Calculated properties

Within HSE06 ΔSCF, an N atom (bonded to 3 Si at 1.73 to 1.80 Å; 1.8 Å from the defect's centre; 1.7 Å into the amorphous Si3N4 from the interface at the N face (000-1) of Al0.25Ga0.75N) at a Si dangling bond (backed by three N) (charge +1; 0.6 Å into the amorphous Si3N4 from the interface at the N face (000-1) of Al0.25Ga0.75N) in a stack of Al0.25Ga0.75N/Si3N4 heterostructure formed on the polar surfaces of Al0.25Ga0.75N (remark: atoms' shifts narrowly missed their lab check; one small model of the interface) is found to have a ΔEB(N 1s) relative to the same atom in the defect-free system of 0.62 eV.
Hafnium-site sodium (Na_{Hf}) in monoclinic hafnia (spin-polarized, total moment 3 μB at charge state +2 and 2 μB at charge state +1) was studied in DD-r2SCAN (remark: the spin is unsure; the same atoms are lower as another defect; the host also self-traps holes; from an extrapolated curve; such barriers missed their lab check, and real ones can be far lower), where its classical barrier to hole trapping by the defect in charge state +1, from configuration-coordinate curves equals 0.03 eV and its Marcus barrier for valence-band hole capture by the +1 charge state equals 0.04 eV.
The vacancy-aluminum pair (V_{O}–Al_{Ti}) in anatase (titania) (q = +2, S = 1/2, approximately C1 symmetry) was studied in r2SCAN on HSE06 geometries (remark: the defect's images may have set the spin's place), where its total net spin on aluminum atoms equals 0.00 electrons, its total net spin on oxygen atoms equals 1.07 electrons and its total net spin on titanium atoms equals -0.07 electrons.
the gas-phase reaction GeI3 → GeI2 + I was studied in PBE0-D3(BJ), where its bond dissociation enthalpy at 298 K equals 114.8 kJ mol⁻¹ and its reaction entropy at 298 K and 1 bar equals 125 J/(mol K).
tellurium-doped silicon (Fd-3m) with a substitutional dopant concentration of 9.2×10²⁰ cm⁻³ (1.85 at.%) (neutral dopants in a periodic supercell, undoped r2SCAN lattice parameters, without SOC) was studied in TASK on r2SCAN geometries (remark: the same calculation in HSE06 missed its lab check; the mass is rough, as the band is strongly mixed), where its m*e,opt equals 0.414 m_e and its bare plasma energy equals 2.47 eV.
H interstitial in 2:1:3 (In:Ga:Zn) amorphous In-Ga-Zn oxide (N = 162 atoms, sample 7) was studied in HSE (remark: a learned potential made the glass; not checked against measurements; the RPA puts such levels lower in energy), where its depth of the (+1/-1) level below the conduction band edge with each charge state at its most stable site and only the hydride counted at -1 equals -0.90 eV and its EC − ε(+1/-1) with each charge state at its lowest-energy site equals -0.18 eV.
Within transition-state theory on optB88-vdW//r2SCAN+rVV10, Hf(NO3)4 adsorbed on O-terminated TiN(111) with 1 ML O on the sites of the next N layer and H on 1/3 of the O atoms (lateral cell area: 0.93 nm²) (remark: not checked against measurements; includes a rearrangement of the surface) is found to have an Ea(molecular desorption, 250 °C) in the Arrhenius rate law of 1.96 eV, a log10(k_des/s⁻¹) for molecular desorption at 150 °C of -3.1, a log10(k_des/s⁻¹) for molecular desorption at 250 °C of 1.4, a log10(k_des/s⁻¹) for molecular desorption at 350 °C of 4.4 and a log10(k_des/s⁻¹) for molecular desorption at 450 °C of 6.6.
the gas-phase protolysis Ni(CH2CHCH2)Cp + CH3OH → Ni(CH2CHCH2)(CH3O) + CpH was studied in r2SCAN-D4//ωB97X-D3(BJ) (remark: the same calculation in ωB97M-V missed its lab check on transition metals' reaction enthalpies), where its enthalpy of reaction at 298 K equals 133.2 kJ mol⁻¹.
The etch step (*Si)2SiCl2 + F(g) → (*Si)SiCl2F + *Si• (F• breaking the Si-Si back bond; once the site has reacted with 1 Cl2) on Si(111), with one Cl on each top Si atom (1.15 nm² cell) was studied in r2SCAN+rVV10 (remark: an adsorbed atom starts beneath the surface; includes the strain of a crowded layer), where its ΔZPE_ads (before reaction) equals 0.02 eV.
Within rev-vdW-DF2, Mo((CH3)3CN)2(CH3NCH2)(N(CH3)2) adsorbed on Mo/N-terminated β-Mo2N(001) (remark: the program warned about an electronic state) is found to have a shortest bond between an Mo atom of the adsorbate and an Mo atom of the surface of 2.75 angstrom, a shortest C–Mo bond length between adsorbate and surface of 2.29 angstrom, a shortest N–Mo bond length between adsorbate and surface of 2.01 angstrom, a maximum Mo–N bond distance in the adsorbate of 2.34 angstrom, a maximum C–N bond distance in the adsorbate of 1.50 angstrom and a longest C–C bond in the adsorbed species of 1.55 angstrom.
the gas-phase dissociative ionization e⁻ + GaPhCl2 → GaPhCl + Cl⁺ + 2 e⁻ was studied in PBE0-D3(BJ)//ωB97X-D3(BJ) (remark: not checked against measurements), where its Eth (thermochemical, 0 K) equals 17.33 eV.
A substitutional copper impurity (Cu_{Rh}) in rhodium metal (Fm-3m) was studied in r²SCAN (remark: not checked against measurements), where its E_sol(Cu) vs. bulk Cu equals 0.33 eV.
Within B3LYP-D4/C-PCM, the transition state of the second step of aqueous silicon–nitrogen bond cleavage by OH⁻ in the silicon nitride model compound Si(NH2)3–NHSiF3 (3 further explicit waters, etchant at 1 mol/L, associative path; at this point: Si-N breaks) is found to have a distance between the central Si and the leaving N of 2.554 angstrom and an unsigned wavenumber of the imaginary mode of 121 1/cm.
Within optB88-vdW//rev-vdW-DF2, Ni(tmeda)(C2H5)Cl adsorbed on Al/Ni-terminated NiAl(110) (tmeda: tetramethylethylenediamine) (remark: the same calculation in rev-vdW-DF2 missed its lab check) is found to have a formation energy w.r.t. Ni(s) + CH4(g) + NH3(g) + HCl(g) + H2(g) of 5.50 eV.
ion-pair production in the gas phase (e + GaCl2(OH) → GaCl2⁺ + OH⁻ + e) was studied in B2GP-PLYP-D3(BJ)//ωB97X-D3(BJ) (remark: not checked against measurements), where its Eth (thermochemical, 0 K) equals 10.61 eV.
Within HSE, Al on Si's site next to Ge on Si's site in α-quartz SiO2 (P3221) (charge 0, spin 1/2, about C1 symmetry) (remark: HSE06, which gave the structure, may spread the hole too far) is found to have a total net spin on aluminum atoms of -0.01 electrons, a total net spin on germanium atoms of -0.01 electrons, a total net spin on oxygen atoms of 1.02 electrons and a total net spin on silicon atoms of 0.00 electrons.